Calculated properties

[HSE06] K3MgZn2Sb3O12 [C2, monoclinic]: calculated band-gap energy = 3.98 eV
[r2SCAN] Hf4VCrN4 [Cm]: mass per unit volume = 11.79 g/cm3, average nearest-neighbor distance = 2.072 angstrom, length of lattice vector a = 9.862 angstrom, b = 4.535 angstrom, lattice constant c = 6.113 angstrom, lattice parameter β (conventional cell) = 115.9 degrees
[HSE12s] Al (aluminum) [Pa-3, cubic] (remark: doubtful): density of states within about 0.2 eV of the Fermi energy = 0.357 states/eV per atom
[DD-r²SCANH] Li3AgCl4 [R3m, rhombohedral]: calculated band-gap energy = 5.99 eV